Simulation summary

- HfPt$_{2}$SSe$_{5}$ in #156: rVV10 electronic density of states near the Fermi level (within about 0.4 eV) 0.161 states/eV per atom
- intermetallic CeRhPb in #189, point defect Ce$_{Rh}$ (q = 0) (next to 3 Ce and 6 Pb), 27 atoms/cell: PBEsol electronic density of states near the Fermi level (within about 0.4 eV) 3.042 states/eV per atom, spin polarization near the Fermi level 9.79 %, total spin magnetic moment of the cell 1.801 μB, maximum local spin moment 0.642 μB
- intermetallic Nb$_{15}$Rh in #221: PBEsol electronic density of states near the Fermi level (within about 0.4 eV) 1.122 states/eV per atom
- antiperovskite Ca₃TlN, V(Ca)[0] center, supercell of 40 atoms: optB88-vdW electronic density of states near the Fermi level (within about 0.4 eV) 0.695 states/eV per atom
- TaNbCN in P3m1, Pb substituting for Ta (next to 6 C), 1 in 12: EV93 electronic density of states near the Fermi level (within about 0.4 eV) 0.370 states/eV per atom
- A15 niobium-germanium in #223, point defect Ta$_{Nb}$, sublattice concentration 1/24: r²SCAN electronic density of states near the Fermi level (within about 0.4 eV) 1.033 states/eV per atom
- Sc$_{4}$Ni$_{6}$SiGe in #164: TM electronic density of states near the Fermi level (within about 0.4 eV) 0.606 states/eV per atom
- Cu$_{3}$BiO$_{4}$ (copper bismuth oxide) in #223, point defect Cl$_{O}$, sublattice concentration 1/16: r²SCAN electronic density of states near the Fermi level (within about 0.4 eV) 0.408 states/eV per atom
- La$_{6}$As$_{2}$SbBi$_{3}$ in #12: HSE06 electronic density of states near the Fermi level (within about 0.4 eV) 0.105 states/eV per atom
- ScHfRuCo in F-43m, Ir substituting for Co, 1 in 8: r²SCAN (remark: doubtful: the cells may be in different spin or electronic states, so their differences needn't come from the stated change) electronic density of states near the Fermi level (within about 0.4 eV) 0.360 states/eV per atom, total spin magnetic moment of the cell 3.058 μB
- V$_{2}$Se (vanadium selenide) in #129, point defect Te$_{Se}$, sublattice concentration 1/8: rVV10 electronic density of states near the Fermi level (within about 0.4 eV) 0.849 states/eV per atom
- La$_{2}$Pd$_{6}$B (lanthanum palladium boride) in #164, point defect Pd$_{La}$ (q = 0), 27 atoms/cell: vdW-DF-cx electronic density of states near the Fermi level (within about 0.4 eV) 0.340 states/eV per atom